DFT results

| Formula | Case | Functional | Shortest C_ads–Ru_surf bond distance [Å] |
|---|---|---|---|
| 3-hexyne adsorbed on bare Ru(0001) | molecular adsorption, coverage 0.99 nm⁻² | rev-vdW-DF2 | 2.11 |